DFT results

Crystal  Case  Method  Remark  Surface stress along the cell's 7.18 Å edge (positive if tensile) [N/m]  Surface stress perpendicular to the cell's 7.18 Å edge (positive if tensile) [N/m]  Magnitude of the shear surface stress along the cell's 7.18 Å edge [N/m]
a free-standing (111) film of 5 cation layers cut from non-polar orthorhombic (Pbcn) Hf0.5Zr0.5O2  indexed on a 4.9 × 5.7 × 5.2 Å cell, Hf and Zr in alternate planes, with 2 × (O replaced by 2 F) on each face per 48 Å² cell  r2SCAN+rVV10  not checked against measurements  0.76  0.74  0.00